First-principles data

GaAl2 (I4/mmm) by SCAN (remark: doubtful) => mean Fermi speed 12.31 10⁵ m/s
ordered Ga0.5Al0.5Sb (Cm) by PW91 (remark: doubtful) => mean Fermi speed 8.703 10⁵ m/s